Simulation summary

At the LDA on r2SCAN+rVV10 geometries level, a shorted metal-ferroelectric-metal structure of Pca2_1 Hf0.5Zr0.5O2(001) with O-terminated RuO2(100) as top and bottom electrodes (8 cation planes thick, ordered alloy, rutile RuO2 strained to fit the film, abrupt single-domain model, polarization counted from cubic fluorite, with 1 O removed for each outermost cation at its top interface, polarized toward the top interface) (remark: the same calculation in HSE06 missed its lab check; an electrode reconstructed) shows a Schottky barrier for electrons ΦBn (P away from the contact) of 3.01 eV, a Schottky barrier for electrons ΦBn (P toward the contact) of 2.00 eV, a hole barrier height for polarization directed away from the interface of 0.99 eV and a φBp at the interface where P points from the film into the electrode of 2.00 eV.